Simulation summary

[r²SCAN] ordered Ba0.5Ca0.5Pd4B (No. 191): Ba-5d N(E_F) per eV per Ba atom = 0.34, Ca-3d N(E_F) per eV per Ca atom = 0.070, Pd-4d N(E_F) per eV per Pd atom = 0.20, B-2p N(E_F) per eV per B atom = 0.33
[r²SCAN] SrSnSi (No. 12): Sr-4d N(E_F) per eV per Sr atom = 0.17, Sn-5s N(E_F) per eV per Sn atom = 0.005, Sn-5p N(E_F) per eV per Sn atom = 0.11, Si-3p N(E_F) per eV per Si atom = 0.087